Simulation summary

Formula	Case	Method	Remark	Result
amorphous Ga-Zn-O with Ga:Zn = 1:1	O atom (bonded to 2 Ga and 1 Zn; 4.00 Å from the defect) at an O vacancy holding one H (charge +1; as H on metal; the missing O was bonded to 1 Ga and 3 Zn; nearest metals Zn at 2.0 Å, Zn at 2.0 Å, Ga at 2.1 Å, Zn at 2.1 Å and Ga at 3.2 Å)	r²SCAN	such values missed their lab check; a learned potential made the glass	¹⁷O quadrupolar coupling constant C_Q 6.09 MHz; asymmetry η_Q of the quadrupole coupling tensor 0.42
amorphous In-Ga-O with In:Ga = 2:1	O atom (bonded to 2 In and 2 Ga; 2.93 Å from the defect) at an O vacancy holding one H (charge +1; as H on metal; the missing O was bonded to 4 In; nearest metals In at 2.2 Å, In at 2.2 Å, In at 2.5 Å, In at 2.6 Å and Ga at 3.6 Å)	r²SCAN	such values missed their lab check; a learned potential made the glass	¹⁷O quadrupolar coupling constant C_Q 3.28 MHz; asymmetry η_Q of the quadrupole coupling tensor 0.54
In-Ga-Zn oxide (amorphous, 2:1:3 metal atomic ratio)	O atom (bonded to 2 In and 1 Ga; 2.85 Å from the defect) at interstitial H (charge -1; as a hydroxyl; nearest metals Zn at 2.4 Å, Zn at 2.5 Å, Ga at 2.5 Å, In at 2.8 Å and Ga at 3.0 Å)	HSE06 on r2SCAN geometries	such values missed their lab check; a learned potential made the glass; metals trap two of the electrons, and in HSE06 such forms are almost never as stable as charge +1; includes a lasting rearrangement of the glass	¹⁷O quadrupolar coupling constant C_Q 6.24 MHz
In-Ga-Zn oxide (amorphous, 1:3:6 metal atomic ratio)	O atom (bonded to 1 Ga and 3 Zn; 2.93 Å from the defect) at an O vacancy with one H 3.7 Å away (charge -1; as H on metal; the missing O was bonded to 1 Ga and 3 Zn; the metals nearest to the vacant site are Ga at 1.3 Å, Ga at 1.7 Å, Zn at 2.3 Å, Zn at 3.3 Å and Zn at 3.4 Å)	LAK on r2SCAN geometries	such values missed their lab check; a learned potential made the glass; metals trap two of the electrons, and in HSE06 such forms are almost never as stable as charge +1	¹⁷O quadrupolar coupling constant C_Q -2.44 MHz
amorphous In-Ga-O with In:Ga = 1:5	O atom (bonded to 1 In and 2 Ga; 3.72 Å from the defect) at an O vacancy with one H 3.0 Å away (charge -1; as H on metal; the missing O was bonded to 3 Ga; the metals nearest to the vacant site are Ga at 1.4 Å, Ga at 1.7 Å, Ga at 2.2 Å, Ga at 3.5 Å and Ga at 3.5 Å)	HSE06 on r2SCAN geometries	such values missed their lab check; a learned potential made the glass; metals trap two of the electrons, and in HSE06 such forms are almost never as stable as charge +1; includes a lasting rearrangement of the glass	¹⁷O quadrupolar coupling constant C_Q 4.38 MHz
In-Ga-Zn oxide (amorphous, 1:1:4 metal atomic ratio)	O atom (of a hydroxyl; neighbours Ga at 1.87 Å (which has 4 O), Ga at 1.94 Å (5 O); H at 0.990 Å; 0.99 Å from the defect) at interstitial H (charge +1; as a hydroxyl; nearest metals Zn at 2.3 Å, Ga at 2.4 Å, Zn at 2.5 Å, Ga at 2.6 Å and Zn at 3.1 Å)	HSE06 on r2SCAN geometries	such values missed their lab check; a learned potential made the glass; includes a lasting rearrangement of the glass	¹⁷O quadrupolar coupling constant C_Q 7.51 MHz; asymmetry η_Q of the quadrupole coupling tensor 0.58
amorphous In-Ga oxide (In:Ga = 1:2)	O atom (bonded to 1 In and 2 Ga; 2.81 Å from the defect) at an O vacancy holding two H (charge +2; as one H on metal and a hydroxyl; the missing O was bonded to 3 Ga; nearest metals Ga at 2.0 Å, Ga at 2.1 Å, Ga at 2.3 Å, Ga at 2.8 Å and Ga at 3.1 Å)	r²SCAN	such values missed their lab check; a learned potential made the glass	¹⁷O quadrupolar coupling constant C_Q 5.97 MHz; asymmetry η_Q of the quadrupole coupling tensor 0.44
amorphous In-Ga-O with In:Ga = 1:1	O atom (bonded to 1 In and 2 Ga at 1.85 to 2.25 Å), non-defective cell, melt-quench realization 6	HSE06 on r2SCAN geometries	such values missed their lab check; a learned potential made the glass	¹⁷O quadrupolar coupling constant C_Q 5.25 MHz
amorphous In-Ga-Zn oxide (In:Ga:Zn = 1:4:1)	O atom (bonded to 1 In and 2 Ga; 3.01 Å from the defect) at an O vacancy holding two H (charge +2; as one H on metal and a hydroxyl; the missing O was bonded to 1 In, 1 Ga and 1 Zn; nearest metals Ga at 2.0 Å, In at 2.2 Å, Zn at 2.2 Å, Ga at 3.2 Å and Ga at 3.8 Å)	r²SCAN	such values missed their lab check; a learned potential made the glass	¹⁷O quadrupolar coupling constant C_Q 5.14 MHz; asymmetry η_Q of the quadrupole coupling tensor 0.25
amorphous In-Ga-Zn oxide (In:Ga:Zn = 3:1:1)	O atom (bonded to 1 In and 2 Ga; 3.72 Å from the defect) at interstitial H (charge -1; as a hydroxyl; nearest metals Zn at 2.3 Å, In at 2.5 Å, Zn at 2.5 Å, In at 2.7 Å and In at 3.0 Å)	LAK on r2SCAN geometries	such values missed their lab check; a learned potential made the glass; metals trap two of the electrons, and in HSE06 such forms are almost never as stable as charge +1	¹⁷O quadrupolar coupling constant C_Q 4.66 MHz
amorphous In-Ga-Zn oxide (In:Ga:Zn = 5:1:6)	O atom (bonded to 3 In and 1 Zn at 2.08 to 2.40 Å), defect-free, quenched sample 7	HSE06 on r2SCAN geometries	such values missed their lab check; a learned potential made the glass	¹⁷O quadrupolar coupling constant C_Q 3.84 MHz
am-Ga₂O₃	O atom (bonded to 4 Ga; to 3 Ga without the defect; 3.33 Å from the defect) at interstitial H (charge -1; as a hydroxyl; nearest metals Ga at 2.4 Å, Ga at 2.4 Å, Ga at 2.6 Å, Ga at 2.6 Å and Ga at 2.6 Å)	r²SCAN	such values missed their lab check; a learned potential made the glass; metals trap two of the electrons; includes a lasting rearrangement of the glass; the sign means little, as η is near 1	¹⁷O quadrupolar coupling constant C_Q -2.16 MHz; asymmetry η_Q of the quadrupole coupling tensor 0.92
amorphous In-Zn-O with In:Zn = 1:1	O atom (bonded to 2 In and 1 Zn at 1.92 to 2.11 Å), non-defective cell, melt-quench realization 5	r²SCAN	such values missed their lab check; a learned potential made the glass	¹⁷O quadrupolar coupling constant C_Q 3.29 MHz; asymmetry η_Q of the quadrupole coupling tensor 0.42
am-InGaZnO₄	O atom (bonded to 1 In, 1 Ga and 2 Zn; 3.69 Å from the defect) at interstitial H (charge +1; as a hydroxyl; nearest metals Ga at 2.5 Å, Ga at 2.5 Å, In at 2.8 Å, In at 2.8 Å and Ga at 3.2 Å)	r²SCAN	such values missed their lab check; a learned potential made the glass; includes a lasting rearrangement of the glass	¹⁷O quadrupolar coupling constant C_Q 2.18 MHz; asymmetry η_Q of the quadrupole coupling tensor 0.71
am-In₂O₃	O atom (bonded to 3 In; 2.75 Å from the defect) (the lower in coupling of 2 such) at interstitial H (charge -1; as H on metal; nearest metals In at 2.1 Å, In at 2.2 Å, In at 2.4 Å, In at 2.5 Å and In at 3.2 Å)	HSE06 on r2SCAN geometries	such values missed their lab check; a learned potential made the glass; usually not the lowest form at this charge; includes a lasting rearrangement of the glass	¹⁷O quadrupolar coupling constant C_Q 5.55 MHz
amorphous Ga-Zn oxide (Ga:Zn = 5:1)	O atom (bonded to 3 Ga and 1 Zn; 3.61 Å from the defect) at interstitial H (charge -1; as H on metal; nearest metals Ga at 1.6 Å, Ga at 1.7 Å, Ga at 2.8 Å, Ga at 3.0 Å and Ga at 3.1 Å)	r²SCAN	such values missed their lab check; a learned potential made the glass; usually not the lowest form at this charge	¹⁷O quadrupolar coupling constant C_Q 2.32 MHz; asymmetry η_Q of the quadrupole coupling tensor 0.85